DFT results

1. orthorhombic YCu5Al7 in Imm2: DFT-r2SCAN photon-energy span of the hyperbolic band 0.00 eV, chroma C* 0.00, CIELAB lightness 83, color coordinate a* 0.00, CIELAB b* 0.00, smallest principal plasma frequency ħω_p 4.09 eV